Computed values

Q: What does r²SCAN give for the (100) surface of TaRuCo2 (I4/mmm) (7.4 Å film)?
A: The density of states within about 0.2 eV of the Fermi level is 1.118 states/eV per atom.

Q: What does HSE06 give for a film, in (110) orientation, of ZnNiY2 (approximately 10 Å thick, with Cu on the outermost Y sites)?
A: The density of states within about 0.2 eV of the Fermi level is 0.358 states/eV per atom.

Q: What does r²SCAN give for the (110) surface of AuBi (Fm-3m) (6.2 Å film) (remark: doubtful)?
A: The density of states within about 0.2 eV of the Fermi level is 0.399 states/eV per atom.

Q: What does r²SCAN give for rhombohedral Ga2PdSr(11-20) (R-3m) (10.8 Å slab)?
A: The density of states within about 0.2 eV of the Fermi level is 0.706 states/eV per atom.

Q: What does PBEsol give for MgMnZn6 (Amm2)?
A: The density of states within about 0.2 eV of the Fermi level is 0.362 states/eV per atom, the spin polarisation near the Fermi level is -24.68 % and the largest spin moment on one atom is 2.918 μB.

Task: estimate the r²SCAN+SOC result for trigonal ZnPt2Ge2(11-20) (P-3m1) (8.6 Å slab).
Answer: density of states within about 0.2 eV of the Fermi level 0.261 states/eV per atom

Task: estimate the PBEsol result for rhombohedral PdPt2Si4(11-20) (R-3m) (9.6 Å slab).
Answer: density of states within about 0.2 eV of the Fermi level 0.299 states/eV per atom

Q: What does PBEsol give for monoclinic Au6RhZr2(001) (C2/m) (18.7 Å slab)?
A: The density of states within about 0.2 eV of the Fermi level is 0.489 states/eV per atom.

Q: What does r²SCAN give for the (100) surface of IrIn2 (I4/mcm) (12.8 Å film)?
A: The density of states within about 0.2 eV of the Fermi level is 0.351 states/eV per atom.

Q: What does HSE06 give for a film, in (101) orientation, of AgTi (approximately 14 Å thick, with Cu on the outermost Ag sites)?
A: The density of states within about 0.2 eV of the Fermi level is 0.418 states/eV per atom.

Task: estimate the OFR2 result for monoclinic V5TaC4 (C2/m).
Answer: density of states within about 0.2 eV of the Fermi level 0.578 states/eV per atom

Task: estimate the TM result for a film, in (110) orientation, of RhIrW2 (approximately 8 Å thick, with Cu on the outermost Rh sites).
Answer: density of states within about 0.2 eV of the Fermi level 0.826 states/eV per atom

Task: estimate the r²SCAN result for a film, in (100) orientation, of Zn5Ag4 (t_film ≈ 8 Å, surface ∥ parent {110}_cubic).
Answer: density of states within about 0.2 eV of the Fermi level 0.334 states/eV per atom

Q: What does r²SCAN+D3(BJ) give for tetragonal VTiO4(100) (I41md) (9.7 Å slab)?
A: The density of states within about 0.2 eV of the Fermi level is 0.167 states/eV per atom, the spin polarisation near the Fermi level is 99.70 % and the largest spin moment on one atom is 1.458 μB.

Task: estimate the PBEsol result for hexagonal Cu2NiCo3(11-20) (P-6m2) (4.9 Å slab).
Answer: density of states within about 0.2 eV of the Fermi level 1.120 states/eV per atom, spin polarisation near the Fermi level -63.01 % and largest spin moment on one atom 1.898 μB

Task: estimate the rVV10 result for a sheet of VCl3 (C2/m) (2 layers).
Answer: density of states within about 0.2 eV of the Fermi level 0.855 states/eV per atom, spin polarisation near the Fermi level 100 % and largest spin moment on one atom 1.779 μB

Q: What does v2-sregTM give for orthorhombic Al3NiCoIr(010) (Amm2) (8.2 Å slab) (remark: doubtful)?
A: The density of states within about 0.2 eV of the Fermi level is 0.416 states/eV per atom and the spin polarisation near the Fermi level is -16.68 %.

Q: What does PBEsol give for hexagonal RhTiAs (P-62m)?
A: The density of states within about 0.2 eV of the Fermi level is 0.608 states/eV per atom, the shear modulus (Hill average) is 80.15 GPa, the Young's modulus (Hill average) is 211.9 GPa, the elastic constant C11 is 310.9 GPa, the elastic constant C12 is 153.3 GPa and the elastic constant C13 is 146.2 GPa.

Q: What does LDA give for InTi2N MAX phase(10-10) (7.9 Å slab)?
A: The density of states within about 0.2 eV of the Fermi level is 0.960 states/eV per atom.

Q: What does PBEsol give for cubic WVNbTa(110) (F-43m) (9.0 Å slab)?
A: The density of states within about 0.2 eV of the Fermi level is 1.149 states/eV per atom.

Q: What does LDA give for CoGa2Al6 (Immm)?
A: The density of states within about 0.2 eV of the Fermi level is 0.265 states/eV per atom.

Q: What does AM05 give for a film, in (111) orientation, of Sn3Y (with a thickness of about 11 Å) (remark: doubtful)?
A: The density of states within about 0.2 eV of the Fermi level is 0.641 states/eV per atom.

Q: What does PBEsol give for hexagonal Sn3CuAu2(11-20) (P6322) (11.1 Å slab)?
A: The density of states within about 0.2 eV of the Fermi level is 0.480 states/eV per atom.

Q: What does r²SCAN+D3(BJ)+SOC give for orthorhombic InAu3Y3Mg2(010) (Amm2) (19.5 Å slab)?
A: The density of states within about 0.2 eV of the Fermi level is 0.735 states/eV per atom.

Q: What does r²SCAN+SOC give for monoclinic Mo2AsS2(110) (P21/m) (11.2 Å slab)?
A: The density of states within about 0.2 eV of the Fermi level is 0.487 states/eV per atom.

Q: What does BEEF-vdW give for tetragonal CuRu2NbTa2 (P4mm)?
A: The density of states within about 0.2 eV of the Fermi level is 0.770 states/eV per atom.

Task: estimate the r²SCAN result for orthorhombic RuRe3 (Imm2).
Answer: density of states within about 0.2 eV of the Fermi level 0.673 states/eV per atom and mean Fermi velocity 5.158 10⁵ m/s

Task: estimate the HSE06 result for monoclinic CoSc2SiGe(010) (C2/m) (5.9 Å slab).
Answer: density of states within about 0.2 eV of the Fermi level 0.424 states/eV per atom

Task: estimate the r²SCAN+D3(BJ)-ATM result for tetragonal Al2Ca4N(110) (I41/amd) (8.5 Å slab).
Answer: density of states within about 0.2 eV of the Fermi level 0.399 states/eV per atom

Task: estimate the TASK result for a film, in (001) orientation, of Ni2Co (roughly 12 Å in thickness, a {111} face of the cubic parent, outermost nickel substituted with platinum).
Answer: density of states within about 0.2 eV of the Fermi level 0.900 states/eV per atom, spin polarisation near the Fermi level -70.30 % and largest spin moment on one atom 2.065 μB

Q: What does HSE12s give for trigonal La2Sr(10-10) (P-3m1) (13.1 Å slab)?
A: The density of states within about 0.2 eV of the Fermi level is 1.403 states/eV per atom.

Task: estimate the SOGGA result for rhombohedral Zn2Ir3(10-11) (R-3m) (7.1 Å slab).
Answer: density of states within about 0.2 eV of the Fermi level 0.939 states/eV per atom